Calculated properties

[r2SCAN+U] LuNiO3 in Imma: magnetization = 0.22 T, spin polarization P at the Fermi energy = 100 %
[r2SCAN meta-GGA] Sc2NbFe9 in R-3m: magnetization = 1.26 T, spin polarization P at the Fermi energy = -24 %
[r2SCAN+rVV10] K3CrPu3S8 in R-3m: magnetization = 0.50 T, spin polarization P at the Fermi energy = 100 %
[r2SCAN meta-GGA] Y2Sc2Ge2O in I4/mmm: magnetization = 0.14 T, spin polarization P at the Fermi energy = 36 %
[r2SCAN meta-GGA] Ag2AlSnS4 in I-4: magnetization = 0.057 T, spin polarization P at the Fermi energy = 40 %
[r2SCAN+rVV10] HfVTe4 in P2/m: magnetization = 0.10 T, spin polarization P at the Fermi energy = 51 %
[r2SCAN meta-GGA] Sc10Al3Sb3 in P-62m: magnetization = 0.028 T, spin polarization P at the Fermi energy = -11 %
[r2SCAN meta-GGA] Co4Ni4Ir in I4/mmm: magnetization = 1.31 T, spin polarization P at the Fermi energy = -67 %
[r2SCAN meta-GGA] K6TlF12 in R-3: magnetization = 0.094 T
[r2SCAN meta-GGA] Mn3GeN in Pm-3m: magnetization = 0.66 T, spin polarization P at the Fermi energy = -18 % [lab value: Mn3GeN (T4 tetragonal, I4/mcm): saturation moment per atom = 0.158 μB (approximate, extrapolated to 0 K and infinite field)]
[r2SCAN meta-GGA] V2Ni3Ge in P63/mmc: magnetization = 0.65 T, spin polarization P at the Fermi energy = 5 %
[r2SCAN meta-GGA] VW3Cr4 in P4/mmm: magnetization = 0.099 T, spin polarization P at the Fermi energy = -27 %
[r2SCAN+U] Cu2RhF6 in Pnnm: magnetization = 0.10 T, spin polarization P at the Fermi energy = -100 %
[r2SCAN+U+rVV10] Sn2VI6 in C2/m: magnetization = 0.10 T
[r2SCAN meta-GGA] Na4Pu3VS8 in R-3m: magnetization = 0.55 T, spin polarization P at the Fermi energy = 100 %
[r2SCAN meta-GGA] CePuP2 in R-3m: magnetization = 0.70 T, spin polarization P at the Fermi energy = 90 %
[r2SCAN+U] KSr2PuO6 in P21/c: magnetization = 0.071 T
[r2SCAN meta-GGA] Co2ZnGa5 in P42/m: magnetization = 0.087 T, spin polarization P at the Fermi energy = -15 %
[r2SCAN meta-GGA] MgCoZn2 in I4/mmm: magnetization = 0.23 T, spin polarization P at the Fermi energy = -16 %
[r2SCAN meta-GGA] CsBiCuF6 in P1: magnetization = 0.066 T
[r2SCAN meta-GGA] Li6ReO6 in P-1: magnetization = 0.096 T
[r2SCAN+U] CoMnGaO4 in P4122: magnetization = 0.16 T
[r2SCAN+U] Ca2ScMoO6 in P21/c: magnetization = 0.097 T
[r2SCAN meta-GGA] YPu3N4 in Cmmm: magnetization = 1.42 T, spin polarization P at the Fermi energy = 71 %